Calculations on HfCl4 adsorbed on a full inhibitor layer of bis(dimethylamino)dimethylsilane (bound by SiMe2(NMe2)2 + H* → SiC4H12N* + C2H7N; 0.7 per nm²) on methylated amorphous SiO$_2$ with 2.8 Si-CH$_3$/nm² and 1.4 OH/nm² (model of SiOCH) (1.45 nm² cell) with transition-state theory on optB88-vdW//r2SCAN+rVV10 (remark: not checked against measurements; one patch of a glass that a learned potential made; the slab may have a lower form; with estimated vibrations) yield a Arrhenius activation energy of molecular desorption (250 °C) of 0.54 eV, a log10 of the rate constant of molecular desorption in s⁻¹ (150 °C) of 10.0, a log10 of the rate constant of molecular desorption in s⁻¹ (250 °C) of 11.3 and a log10 of the rate constant of molecular desorption in s⁻¹ (350 °C) of 12.1.
Calculations on dicarbonyl(methylcyclopentadienyl)(nitrosyl)molybdenum adsorbed on a full inhibitor layer of acetic acid (bound by AcOH + OH* → C2H3O2* + H2O; 5.4 per nm²), less one molecule per cell, on OH-terminated amorphous Al$_2$O$_3$ (7.2 OH nm⁻²) (1.11 nm² cell) with transition-state theory on rev-vdW-DF2//r2SCAN+rVV10 (remark: not checked against measurements; one patch of a glass that a learned potential made; the reference layer relaxed to a lower form; the slab has a lower form; with estimated vibrations) yield a Arrhenius activation energy of molecular desorption (250 °C) of 0.66 eV, a log10 of the rate constant of molecular desorption in s⁻¹ (150 °C) of 10.0, a log10 of the rate constant of molecular desorption in s⁻¹ (250 °C) of 11.5 and a log10 of the rate constant of molecular desorption in s⁻¹ (350 °C) of 12.5.
Calculations on WCl5 adsorbed on a full inhibitor layer of acetylacetone (enol) (bound by Hacac + NH2* → C5H7O2* + NH3; 3.4 per nm²) on amorphous Si3N4 with 4.3 NH2 and 4.3 NH per nm² (1.16 nm² cell) with transition-state theory on rev-vdW-DF2//r2SCAN+rVV10 (remark: not checked against measurements; one patch of a glass that a learned potential made; the slab has a lower form; with estimated vibrations) yield a Arrhenius activation energy of molecular desorption (400 °C) of 1.55 eV, a log10 of the rate constant of molecular desorption in s⁻¹ (250 °C) of 4.0, a log10 of the rate constant of molecular desorption in s⁻¹ (400 °C) of 7.3 and a log10 of the rate constant of molecular desorption in s⁻¹ (550 °C) of 9.4.
Calculations on dicarbonyl(cyclopentadienyl)cobalt adsorbed on a full inhibitor layer of acetylacetone (enol) (bound by Hacac → C5H7O2* + ½ H2; 2.5 per nm²), less one molecule per cell, on clean ruthenium (0001) surface (1.57 nm² cell) with transition-state theory on r2SCAN+rVV10 (remark: not checked against measurements; with estimated vibrations) yield a Arrhenius activation energy of molecular desorption (250 °C) of 0.73 eV, a log10 of the prefactor of molecular desorption in s⁻¹ (250 °C) of 17.2, a log10 of the rate constant of molecular desorption in s⁻¹ (150 °C) of 8.5, a log10 of the rate constant of molecular desorption in s⁻¹ (250 °C) of 10.1 and a log10 of the rate constant of molecular desorption in s⁻¹ (350 °C) of 11.3.
With transition-state theory on rev-vdW-DF2//r2SCAN+rVV10, we obtain for (cyclopentadienyl)tris(dimethylamido)hafnium adsorbed on a full inhibitor layer of butanoic acid (bound by nPrCOOH + OH* → C4H7O2* + H2O; 5.0 per nm²), less one molecule per cell, on amorphous HfO2 with 6.7 OH per nm² (1.19 nm² cell) (remark: not checked against measurements; one patch of a glass that a learned potential made; with estimated vibrations) a Arrhenius activation energy of molecular desorption (250 °C) of 0.69 eV, a log10 of the rate constant of molecular desorption in s⁻¹ (150 °C) of 10.8 and a log10 of the rate constant of molecular desorption in s⁻¹ (250 °C) of 12.4.
With transition-state theory on rev-vdW-DF2//r2SCAN+rVV10, we obtain for diethyl disulfide adsorbed on clean tungsten (110) surface (1.13 nm² cell) (remark: this method missed its lab check on desorption; a lower, reacted state exists) a Arrhenius activation energy of molecular desorption (250 °C) of 2.14 eV, a log10 of the rate constant of molecular desorption in s⁻¹ (150 °C) of -7.8, a log10 of the rate constant of molecular desorption in s⁻¹ (250 °C) of -2.9, a log10 of the rate constant of molecular desorption in s⁻¹ (350 °C) of 0.4 and a log10 of the rate constant of molecular desorption in s⁻¹ (450 °C) of 2.7.